Computed values

r2SCAN+rVV10 gives a Hf atom (in C6H18HfN3; bonded to 3 N, and to S of the surface) of the adsorbed product of the step S-H* + Hf(NMe2)4 → S-Hf(NMe2)3* + HNMe2 on SH/H-terminated Ge(100)-(2×1) (one of each per dimer, all SH on the same side of the dimer row) (coverage 0.78 per nm²) (remark: the product may have lower forms) a minimum Hf–N bond length of 2.00 Å, a longest Hf–N bond length of 2.01 Å, a r(Hf_ads–S_surf) of 2.51 Å and a height above the topmost non-hydrogen atom of the adsorbate-free surface of 1.9 Å.